Formula	Symmetry	Method	Shear modulus [GPa]	Young's modulus [GPa]	Poisson ratio	Density [g/cm³]	Hydrostatic bulk modulus [GPa]	Universal anisotropy index	measured
LaMg2	P63/mmc	r2SCAN	17.3	44.7	0.30	3.66	36.4	0.15	LaMg2 (Fd-3m): density = 3.677 g/cm³
monoclinic CoO12Ru2Sr6	C2/m, No. 12	r2SCAN+U	65.9	168	0.28	5.62	125	0.02	-
SrY2Se3	P-3m1	r2SCAN+rVV10	34.4	88.7	0.29	5.45	70.2	3.1	-
rhombohedral Au2Pt7Sr3	R-3m, No. 166	r2SCAN	52.4	140	0.33	14.2	138	0.26	-
monoclinic K2Mn2C12O12·2H2O	P21/c, No. 14	r2SCAN+rVV10	16.2	43.2	0.33	2.52	39.8	1.7	-
trigonal Mn2O6Y	P-31m, No. 162	r2SCAN+U	58.6	157	0.34	4.82	163	1.1	-
trigonal Mo2Nb4W3	P-3m1, No. 164	r2SCAN	94.4	251	0.33	12.4	243	0.39	-
cubic Ga2IrRu	Fm-3m, No. 225	r2SCAN	112	292	0.30	13.2	240	0.01	-
orthorhombic CoSb2Y5	Pnma, No. 62	r2SCAN+rVV10	38.8	96.8	0.25	5.89	63.8	0.44	-
cubic Al16Mg6Pd7	Fm-3m, No. 225	r2SCAN	50.3	131	0.30	4.62	110	0.11	-
tetragonal CoFe8O16Zn3	P-4m2, No. 115	r2SCAN+U	74.7	197	0.32	5.27	184	0.44	-
tetragonal Ge2NbZr2	P4/mbm, No. 127	r2SCAN	97.1	240	0.23	7.55	149	0.11	-
O4PPu monazite	-	r2SCAN	58.4	151	0.29	7.62	116	0.51	density = 7.55 g/cm³ (monoclinic)
rhombohedral In2MgO6Ti	R3, No. 146	r2SCAN	76.4	198	0.30	5.80	161	0.28	-
tetragonal BaIn3Sr2	P4/mmm, No. 123	r2SCAN	17.7	44.2	0.25	5.18	29.0	2.1	-
tetragonal AlCa2Pt3Si4	P-4m2, No. 115	r2SCAN	44.2	119	0.34	7.65	125	0.27	-